Calculated properties

r2SCAN molecular dynamics gives the recoil ejection of Al(OH) from the surface of hydroxylated α-Al2O3(0001), with 5.1 terminal OH and 5.1 bridging OH per nm² (COM kick to Al(OH) along the outward normal, E_recoil = 14.98 eV, 3 Al-O bonds to slab, group's Al at depth 2.31 Å from topmost atom, A_cell = 1.37 nm², T = 0 K, one run) a normal component of the Al(OH) kinetic energy after 6.62 fs of 13.07 eV, a normal component of the Al(OH) kinetic energy after 13.56 fs of 9.35 eV, a normal component of the Al(OH) kinetic energy after 23.37 fs of 5.01 eV, a normal component of the Al(OH) kinetic energy after 35.37 fs of 2.25 eV, a normal component of the Al(OH) kinetic energy after 54.87 fs of 1.15 eV and a normal component of the Al(OH) kinetic energy after 80.32 fs of 0.70 eV.